clean TiN(100) vs. a-SiO<sub>2</sub> with 4.1 OH/nm², initial uptake of bis(ethylbenzene)molybdenum after the inhibitor pyridine (100 Pa; a full layer wherever it stays), P<sub>prec</sub> = 10 Pa / transition-state theory on r2SCAN+rVV10 (no better than guessing on published processes) (remark: this method missed its lab check on sticking probabilities; first steps on ideal surfaces, not a film's selectivity; one patch of a glass that a learned potential made; the limits are for a further step that takes 1 s or no time; the slab has a lower form; this approach missed its lab check on selectivity; uptake on SiO2 is rough; uptake on TiN(100) is rough) / lower limit of log10 of the uptake rate on TiN(100) over that on SiO2 (150 °C) -22.4 / lower limit of log10 of the uptake rate on TiN(100) over that on SiO2 (250 °C) -18.1 / lower limit of log10 of the uptake rate on TiN(100) over that on SiO2 (350 °C) -15.2 / upper limit of log10 of the uptake rate on TiN(100) over that on SiO2 (150 °C) -20.9 / upper limit of log10 of the uptake rate on TiN(100) over that on SiO2 (250 °C) -14.2 / upper limit of log10 of the uptake rate on TiN(100) over that on SiO2 (350 °C) -9.7